First-principles data

| crystal | symmetry | system | functional | remark | net spin moment [μB/atom] |
|---|---|---|---|---|---|
| W3VS2Se4Te2 | P3m1 | - | HLE17 | - | 0.09 |
| monoclinic Cu₂Fe | P2₁/m | +1.5% shear strain between [100] and [010] | PBEsol | not the ground state | 0.00 |
| tetragonal AgGdMg₂ | I4/mmm | at 1.5 GPa | r2SCAN | - | 0.00 |
| orthorhombic Pd₄RuFe₅ | Cmmm | -3% biaxial strain in the (100) plane | PBEsol | - | 1.46 |
| tetragonal CuAlCo₅ | I4mm | +0.8% biaxial strain in the (001) plane | PBEsol | - | 0.92 |
| Co4Ag3 | R-3m | - | r2SCAN | - | 1.06 |
| triclinic C₁₂H₁₁Cl₃CoN₆ | P1̄ | - | r2SCAN+SOC | - | 0.09 |
| trigonal VWSTe₃ | P3m1 | spins alternating (0001) planes | rev-vdW-DF2 | - | 0.01 |